Calculated properties

crystal; space group; theory; result
Ba6Rh2Ag; P-31m; DFT-r2SCAN; "maximum ρλ over the transport axes 48.3 ×10⁻¹⁶ Ω m²; degree of transport spin polarisation -12 %"
LaAgSi; P63/mmc; DFT-r2SCAN; maximum ρλ over the transport axes 189 ×10⁻¹⁶ Ω m²